Q: What does r²SCAN, at 300 K with vibrations give for Cu$_{3}$Y$_{3}$Sb$_{4}$ in I$\bar{4}$3d, #220?
A: The vibrationally corrected r²SCAN volume at 300 K is 22.20 A^3/atom.